MoRuSi₃VZr₃ in Pm, no. 6
functional: r2SCAN
net magnetization: 0.3 μB per atom